Calculated properties

[transition-state theory on rev-vdW-DF2//r2SCAN+rVV10 (no better than guessing on published processes)] clean Cu(111) surface versus an a-TiO₂ surface with 4.1 OH groups per nm², initial uptake of HfCl4 after the inhibitor butylphosphonic acid (100 Pa; a layer with a one-molecule gap in each cell wherever it stays), precursor at 10 Pa (remark: this method missed its lab check on sticking probabilities; first steps on ideal surfaces, not a film's selectivity; one patch of a glass that a learned potential made; this approach missed its lab check on selectivity; uptake on Cu(111) is rough; uptake on TiO2 may be too high): log10 of the uptake rate ratio of Cu(111) to TiO₂ at 150 °C = -13.9, log10 of the uptake rate ratio of Cu(111) to TiO₂ at 250 °C = -12.1